- amorphous Al78La22 oxide: r2SCAN+rVV10 (remark: a learned potential made the glass) density 4.038 g/cm³, Young's modulus 116 GPa, mean coordination of the cations 5.00, mean bond length 2.021 Å, formation energy -3.36 eV/atom
- Si29.1Zn6.4O64.5 glass: r2SCAN+rVV10 (remark: a learned potential made the glass) density 2.576 g/cm³, Young's modulus 63.8 GPa, mean coordination of the cations 3.98, mean bond length 1.681 Å, formation energy -2.77 eV/atom